r2SCAN gives TiRuNi$_3$Al$_3$ (space group Amm2) a maximum distance from Ti to its first-shell neighbors of 2.962 Å. MACE-MPA-0 (machine-learned potential) gives Cu$_2$MnGa (space group Fm$\bar{3}$m) an atomic volume of 13.4 A^3/atom. r2SCAN+rVV10 predicts that CsMnOSe (space group P4/nmm) (remark: not the ground state) has a magnetic moment per atom of 1.00 μ_B/atom. LDA predicts that YFe$_4$Cu$_3$O$_{12}$ (space group Im$\bar{3}$) (moments aligned ↑↑↓↓) has a magnetic moment per atom of 0.00 μ_B/atom.